| Compound | Symmetry | Method | Heat of formation [eV per atom] |
|---|---|---|---|
| In4Ti2Hf3 | C2/m | r²SCAN | -0.21 |
| Np2Tl3RbSe6 | C2/m | r2SCAN+rVV10 | -1.16 |
| PmOI | P4/nmm | r2SCAN+rVV10 | -3.01 |
| Ti3Nb3Ge4 | Amm2 | r²SCAN | -0.65 |
| Rh6CaSbAs3 | P-6m2 | r²SCAN | -0.67 |
| MgNaKH4 | Cmcm | r²SCAN | -0.30 |
| B2TeO5 | C2/c | r2SCAN+rVV10 | -1.95 |
| Rb2Cd2BiAs | P4mm | r2SCAN+rVV10 | -0.46 |
| Zr2Te3 | P21/m | r2SCAN+rVV10 | -1.07 |
| Cr4AlLiTe8 | F-43m | r2SCAN+rVV10 | -0.55 |
| InPtNd | P-62m | r²SCAN | -1.09 |
| Ba2GdNpO6 | Fm-3m | r²SCAN | -3.39 |
| FeScGe2 | Pbam | r²SCAN | -0.48 |
| KH7C3O3 | C2/m | r2SCAN+rVV10 | -0.69 |
| SnZnCo | Cmcm | r²SCAN | 0.05 |
| Hf2PdSb3 | P-4m2 | r²SCAN | -0.54 |
| Ga2Nb3TaC2 | P3m1 | r²SCAN | -0.60 |
| NiYAs | P63/mmc | r²SCAN | -1.17 |
| In3PtLa3Ge2 | P-62m | r²SCAN | -0.90 |
| BiIn2La5 | I4/mcm | r²SCAN | -0.68 |
| YPtSi3 | I4mm | r²SCAN | -0.76 |
| FeLuPoO6 | P-31c | r2SCAN+U | -1.91 |
| Cu4Rh3 | I4/mmm | r²SCAN | 0.05 |
| WGd3B7 | Cmcm | r²SCAN | -0.56 |